Calculated properties

Compound  Space group  Case  Theory  Remark  Result
monoclinic HfO2  P21/c  Lu on Hf's site next to Sn on Hf's site, in its lowest form at each charge  HSE06  the supercell may bias an open shell's anisotropy; not checked against measurements  ΔEf (q = 0) at a hydrostatic volume change ΔV/V0 = -1.5% 138 meV; ΔEf (q = 0) at a hydrostatic volume change ΔV/V0 = +1.5% -150 meV; ΔE_form (-2% biaxial strain, (001) plane, q = 0) 99 meV; ΔE_form (+2% biaxial strain, (001) plane, q = 0) -163 meV; ΔEf (q = 0) at -1% strain under uniaxial stress along [100] 12 meV; ΔEf (q = 0) at +1% strain under uniaxial stress along [100] -18 meV
alpha-quartz silica  -  Al at the Si position adjacent to interstitial Li, in its lowest form at each charge  HSE06  the supercell may bias an open shell's anisotropy; not checked against measurements  change in charged-state formation energy at EF = VBM, q = +1, hydrostatic ΔV/V = -1.5% 40 meV; change in charged-state formation energy at EF = VBM, q = +1, hydrostatic ΔV/V = +1.5% -34 meV; formation energy at -2% (001) biaxial strain relative to the unstrained crystal, charge state +1, Fermi level at the valence band maximum 128 meV; formation energy at +2% (001) biaxial strain relative to the unstrained crystal, charge state +1, Fermi level at the valence band maximum -112 meV; E_form(ε = -1%) − E_form(ε = 0), uniaxial σ ∥ [100], q = +1, EF = EV, lowest-energy orientation 12 meV; E_form(ε = +1%) − E_form(ε = 0), uniaxial σ ∥ [100], q = +1, EF = EV, lowest-energy orientation -32 meV
4H-silicon carbide  -  F at the C position adjacent to Sc at the Si position, in its lowest form at each charge  HSE06  not checked against measurements  change in charged-state formation energy at EF = VBM, q = +1, hydrostatic ΔV/V = -1.5% 246 meV; change in charged-state formation energy at EF = VBM, q = +1, hydrostatic ΔV/V = +1.5% -244 meV; formation energy at +2% (001) biaxial strain relative to the unstrained crystal, charge state +1, Fermi level at the valence band maximum -502 meV; E_form(ε = -1%) − E_form(ε = 0), uniaxial σ ∥ [100], q = +1, EF = EV, lowest-energy orientation 147 meV; E_form(ε = +1%) − E_form(ε = 0), uniaxial σ ∥ [100], q = +1, EF = EV, lowest-energy orientation -96 meV